Calculations on the point defect As$_{i}$ in 2H-MoSe$_{2}$ with DFT-HSE06 (remark: a lower state may be missing; this method missed its lab check) yield a transition level above valence band (0/-1) of 0.45 eV and a transition level below conduction band (0/-1) of 0.97 eV.

Calculations on W on Ge's site in zinc-blende GeSi (F-43m) with G0W0 from r2SCAN + r2SCAN relaxation energies (remark: spin-orbit coupling matters here, and is left out; less sure for a partly filled d or f shell; a charge may not be stable; not converged with the cell's size; not checked against measurements) yield a transition level above valence band (-1/-2) of 1.16 eV.

With r2SCAN+rVV10, we obtain for Se on W's site in free-standing monolayer WSe2 (2H) under 2% biaxial compression (remark: such values missed their lab check) a transition level above valence band (+1/0) of 0.06 eV, a transition level below conduction band (+1/0) of 1.70 eV, a transition level relative to the vacuum level (+1/0) of -5.20 eV, a transition level above valence band (0/-1) of 1.10 eV, a transition level below conduction band (0/-1) of 0.67 eV and a transition level relative to the vacuum level (0/-1) of -4.17 eV.

Calculations on the point defect C$_{i}$ in monoclinic HfO$_{2}$ (No. 14) (overall spin moment 1 μB when the defect charge is -1, 0 μB when it is -2, metastable arrangement when it is -1) with HISS (remark: one charge is never the lowest (negative U); this method missed its lab check) yield a transition level above valence band (-1/-2) of 4.04 eV and a transition level below conduction band (-1/-2) of 2.53 eV.

Calculations on Hf interstitial inside the layer of free-standing monolayer 1T-HfS$_{2}$ with r2SCAN+rVV10 + spin-orbit coupling (remark: a carrier spreads over the cell; the same atoms are lower as another defect; such values missed their lab check) yield a transition level above valence band (+1/0) of 1.36 eV, a transition level below conduction band (+1/0) of 0.20 eV and a transition level relative to the vacuum level (+1/0) of -5.28 eV.

Calculations on N on O's site next to a vacancy of O in rutile GeO2 (P42/mnm) (in its lowest form at each charge) with DD-r2SCAN (remark: not checked against measurements) yield a transition level above valence band (+2/+1) of 2.00 eV, a pressure coefficient of the transition level's height above the valence band (+2/+1) of -6 meV/GPa and a pressure coefficient of the transition level's depth below the conduction band (+2/+1) of 59 meV/GPa.

With HISS, we obtain for the point defect C$_{i}$ in 4H-CSi (N↑ − N↓ equivalent to 0 μB at q = +2 and 1 μB at q = +1) (remark: this method missed its lab check) a transition level above valence band (+2/+1) of 1.17 eV and a transition level below conduction band (+2/+1) of 2.51 eV.

Calculations on interstitial Cl in hexagonal La2O3 (P-3m1) with DFT-HSE06 (remark: a lower state may be missing; r2SCAN misplaces the host's 4f levels; the host's gap may be too narrow; the guest may have taken a host atom's site; this method missed its lab check) yield a transition level above valence band (+2/+1) of 0.50 eV and a transition level below conduction band (+2/+1) of 4.77 eV.

With HISS, we obtain for interstitial Au in diamond cubic Si (Fd-3m) (net spin 1 μB at charge 0 and 0 μB at charge -1, in a metastable form at charge 0) (remark: one charge is never the lowest (negative U); this method missed its lab check) a transition level above valence band (0/-1) of 0.96 eV and a transition level below conduction band (0/-1) of 0.46 eV.

Calculations on Ge on Hf's site in HfZrO4 (P21) (an ordered alloy) with DFT-HSE06 (remark: the host's gap may be too narrow) yield a transition level above valence band (0/-2) of 3.88 eV and a transition level below conduction band (0/-2) of 1.86 eV.

With DD-r2SCAN, we obtain for the point defect O$_{N}$ in wurtzite AlN (ground-state structure at each charge state q) (remark: not checked against measurements) a transition level above valence band (+1/-1) of 5.80 eV, a pressure coefficient of the transition level's height above the valence band (+1/-1) of 19 meV/GPa and a pressure coefficient of the transition level's depth below the conduction band (+1/-1) of 25 meV/GPa.

With DFT-r2SCAN, we obtain for the F$_{O}$-Cl$_{O}$ associate in monoclinic O$_{2}$Zr (ground-state structure at each charge state q) (remark: its two charges lie on unlike sites or axes; not checked against measurements) a transition level above valence band (+2/+1) of 3.90 eV, a pressure coefficient of the transition level's height above the valence band (+2/+1) of 12 meV/GPa and a pressure coefficient of the transition level's depth below the conduction band (+2/+1) of -11 meV/GPa.

Calculations on the Mo-on-N defect at an inner N position in a single layer of MoSi$_{2}$N$_{4}$ in vacuum with rev-vdW-DF2 (remark: such values missed their lab check) yield a transition level above valence band (-1/-2) of 2.84 eV, a transition level below conduction band (-1/-2) of -1.07 eV and a transition level relative to the vacuum level (-1/-2) of -2.74 eV.

With HISS, we obtain for a vacancy of Zn in InGaZnO4 (P2/m) (with its cations ordered, net spin 1 μB at charge -1 and 0 μB at charge -2) (remark: one charge is never the lowest (negative U); this method missed its lab check) a transition level above valence band (-1/-2) of 1.67 eV and a transition level below conduction band (-1/-2) of 2.38 eV.

Calculations on the point defect P$_{i}$ in periclase (MgO) with DFT-HSE06 (remark: a lower state may be missing; an unsure finite-size correction; the host's gap may be too narrow; this method missed its lab check) yield a transition level above valence band (+5/+3) of 1.36 eV and a transition level below conduction band (+5/+3) of 5.17 eV.

With dielectric-dependent range-separated hybrid r2SCAN, we obtain for interstitial Si inside the layer in free-standing monolayer 2H-MoTe2 (remark: the defect holds the carrier little better than the perfect sheet does; a charge is only barely stable; such values missed their lab check) a transition level above valence band (0/-1) of 1.78 eV, a transition level below conduction band (0/-1) of 0.13 eV and a transition level relative to the vacuum level (0/-1) of -3.62 eV.